DFT results

r2SCAN predicts that Al1 As4 In3 in Pmm2, no. 25 has a crystal density of 5.173 g cm⁻³, a mean distance to the closest neighbouring atom of 2.550 angstrom, a lattice parameter along the a axis of 4.237 angstrom, a length of lattice vector b of 8.487 angstrom, a lattice parameter c of 5.991 angstrom and an average nearest-neighbor distance at the 4-coordinate Al site of 2.483 angstrom.
r2SCAN gives Mn4Fe2Si3Ge3 in Imm2 a crystal density of 6.146 g cm⁻³, a mean distance to the closest neighbouring atom of 2.448 angstrom, a lattice parameter along the a axis of 4.975 angstrom, a length of lattice vector b of 8.138 angstrom, a lattice parameter c of 8.456 angstrom and an average distance from Ge to its 6 nearest neighbors of 2.491 angstrom.
r2SCAN predicts that Al1 Bi3 In4 Sb2 in C2, no. 5 has a crystal density of 6.289 g cm⁻³, a mean distance to the closest neighbouring atom of 2.790 angstrom, a lattice parameter along the a axis of 14.72 angstrom, a length of lattice vector b of 6.598 angstrom, a lattice parameter c of 10.42 angstrom and a conventional unit cell angle β of 134.9 °.
r2SCAN predicts that Al2 Ga1 In1 N4 in Cm, no. 8 has a crystal density of 5.137 g cm⁻³, a mean distance to the closest neighbouring atom of 1.926 angstrom, a lattice parameter along the a axis of 11.91 angstrom, a length of lattice vector b of 3.223 angstrom, a lattice parameter c of 5.604 angstrom and a conventional unit cell angle β of 117.8 °.
r2SCAN predicts that Ni1 Sn2 in Pnnm, no. 58 has a crystal density of 7.837 g cm⁻³, a mean distance to the closest neighbouring atom of 2.541 angstrom, a lattice parameter along the a axis of 5.726 angstrom, a length of lattice vector b of 6.320 angstrom, a lattice parameter c of 3.468 angstrom and an average nearest-neighbor distance at the 6-coordinate Ni site of 2.544 angstrom.
HSE06+D3 gives Ga1 Sb1 Se4 in P$\bar{4}$2c, no. 112 a crystal density of 4.332 g cm⁻³, a mean distance to the closest neighbouring atom of 2.442 angstrom, a lattice parameter along the a axis of 6.448 angstrom, a lattice parameter c of 9.356 angstrom and an average nearest-neighbor distance at the 4-coordinate Sb site of 2.495 angstrom.
r2SCAN predicts that O8 V2 Zn3 in P$\bar{1}$, no. 2 (at 15 GPa) has a crystal density of 5.389 g cm⁻³, a mean distance to the closest neighbouring atom of 1.761 angstrom, a minimum distance from V to its nearest neighbors of 1.673 angstrom, a maximum first-shell V–neighbour separation r$_{max}$ of 1.734 angstrom and a relative volume change of -17.88 %. In experiments on O8 V2 Zn3 (Cmce) at ambient pressure, the density is 5000 kg/m³.
PBEsol gives Ag10 Ge1 Si1 in Imm2, no. 44 a crystal density of 9.915 g cm⁻³, a mean distance to the closest neighbouring atom of 2.814 angstrom, a lattice parameter along the a axis of 8.557 angstrom, a length of lattice vector b of 9.268 angstrom, a lattice parameter c of 4.981 angstrom and an average distance from Si to its 12 nearest neighbors of 2.833 angstrom.
r2SCAN predicts that Al1 As2 In2 Sb1 in Cm, no. 8 has a crystal density of 5.131 g cm⁻³, a mean distance to the closest neighbouring atom of 2.565 angstrom, a lattice parameter along the a axis of 14.32 angstrom, a length of lattice vector b of 4.309 angstrom, a lattice parameter c of 6.108 angstrom and a conventional unit cell angle β of 114.9 °.
r2SCAN gives NaRhTe2 in R-3m a crystal density of 6.231 g cm⁻³, a mean distance to the closest neighbouring atom of 2.828 angstrom, a lattice parameter along the a axis of 4.040 angstrom, a lattice parameter c of 21.56 angstrom and an average nearest-neighbor distance at the 3-coordinate Te site of 2.690 angstrom.
r2SCAN gives Ag2 Cl6 Ge1 Sn1 in R3, no. 146 a crystal density of 3.545 g cm⁻³, a mean distance to the closest neighbouring atom of 2.519 angstrom, a lattice parameter along the a axis of 7.195 angstrom, a lattice parameter c of 19.43 angstrom and an average nearest-neighbor distance at the 6-coordinate Sn site of 2.990 angstrom.
PBEsol predicts that In in R$\bar{3}$m, no. 166 has a crystal density of 7.446 g cm⁻³, a mean distance to the closest neighbouring atom of 3.301 angstrom, a lattice parameter along the a axis of 3.311 angstrom, a lattice parameter c of 24.27 angstrom and a shortest In–X distance (X any atom) of 3.297 angstrom. When In (face-centred tetragonal, I4/mmm) is measured, the density is 7.31 g/cm³ (293 K).
r2SCAN gives VRh2Ga in Fm-3m a crystal density of 9.848 g cm⁻³, a mean distance to the closest neighbouring atom of 2.615 angstrom, a lattice parameter along the a axis of 6.039 angstrom and an average nearest-neighbor distance at the 8-coordinate Rh site of 2.615 angstrom.
r²SCAN+D3(BJ) predicts that S2 Sn1 in P4$_{2}$/nmc, no. 137 has a crystal density of 3.922 g cm⁻³, a mean distance to the closest neighbouring atom of 2.413 angstrom, a lattice parameter along the a axis of 3.757 angstrom, a lattice parameter c of 10.97 angstrom and an average nearest-neighbor distance at the 4-coordinate Sn site of 2.413 angstrom. As measured, S2 Sn1 (P-3m1) has a density of 4.6 g/cm³ (specific gravity relative to water).
r2SCAN gives Ba1 O2 Sr1 in Pbcm, no. 57 (superlattice with 2/2 periodicity) a crystal density of 5.692 g cm⁻³, a mean distance to the closest neighbouring atom of 2.594 angstrom, a lattice parameter along the a axis of 7.417 angstrom, a length of lattice vector b of 6.318 angstrom, a lattice parameter c of 6.398 angstrom and an average distance from Ba to its 6 nearest neighbors of 2.714 angstrom.
HSE06 predicts that Mg1 Na2 S4 Si1 in I$\bar{4}$2m, no. 121 has a crystal density of 2.317 g cm⁻³, a mean distance to the closest neighbouring atom of 2.394 angstrom, a lattice parameter along the a axis of 7.211 angstrom, a lattice parameter c of 6.249 angstrom and a mean first-shell distance at the S site of 2.138 angstrom.
HSE06 predicts that Cd2 O4 Pt1 in Pbam, no. 55 has a crystal density of 9.427 g cm⁻³, a mean distance to the closest neighbouring atom of 2.096 angstrom, a lattice parameter along the a axis of 5.533 angstrom, a length of lattice vector b of 9.828 angstrom, a lattice parameter c of 3.135 angstrom and an average nearest-neighbor distance at the 7-coordinate Cd site of 2.419 angstrom.
r²SCAN+D3(BJ) gives As5 P3 in P1, no. 1 a crystal density of 4.425 g cm⁻³, a mean distance to the closest neighbouring atom of 2.363 angstrom, a lattice parameter along the a axis of 5.739 angstrom, a length of lattice vector b of 5.763 angstrom, a lattice parameter c of 5.763 angstrom and an average distance from P to its 3 nearest neighbors of 2.357 angstrom.
r2SCAN predicts that KRb3Pd2H4 in Amm2 has a crystal density of 3.705 g cm⁻³, a mean distance to the closest neighbouring atom of 2.185 angstrom, a lattice parameter along the a axis of 6.021 angstrom, a length of lattice vector b of 6.024 angstrom, a lattice parameter c of 12.66 angstrom and an average distance from Rb to its 5 nearest neighbors of 2.994 angstrom.
r2SCAN predicts that Cu2 In1 O4 Sc1 in C2/m, no. 12 has a crystal density of 5.464 g cm⁻³, a mean distance to the closest neighbouring atom of 1.911 angstrom, a lattice parameter along the a axis of 11.66 angstrom, a length of lattice vector b of 3.267 angstrom, a lattice parameter c of 5.678 angstrom and a conventional unit cell angle β of 99.51 °.
r2SCAN predicts that Pb3 Se4 Sn1 in P4/mmm, no. 123 has a crystal density of 7.566 g cm⁻³, a mean distance to the closest neighbouring atom of 3.051 angstrom, a lattice parameter along the a axis of 4.339 angstrom, a lattice parameter c of 12.31 angstrom and an average nearest-neighbor distance at the 6-coordinate Se site of 3.071 angstrom.
r2SCAN gives Ga4P3Bi in P-43m a crystal density of 5.298 g cm⁻³, a mean distance to the closest neighbouring atom of 2.433 angstrom, a lattice parameter along the a axis of 5.668 angstrom and an average nearest-neighbor distance at the 4-coordinate Bi site of 2.604 angstrom.
r2SCAN predicts that Cu1 In1 Sb1 in P4/nmm, no. 129 has a crystal density of 7.494 g cm⁻³, a mean distance to the closest neighbouring atom of 2.784 angstrom, a lattice parameter along the a axis of 4.566 angstrom, a lattice parameter c of 6.378 angstrom and an average nearest-neighbor distance at the 8-coordinate Cu site of 2.785 angstrom.
r2SCAN gives GaAs in I4mm a crystal density of 5.928 g cm⁻³, a mean distance to the closest neighbouring atom of 2.475 angstrom, a lattice parameter along the a axis of 3.571 angstrom, a lattice parameter c of 6.356 angstrom and an average nearest-neighbor distance at the 5-coordinate Ga site of 2.592 angstrom. As measured, GaAs (F-43m) has a density of 5.32 g/cm³ (semi-insulating).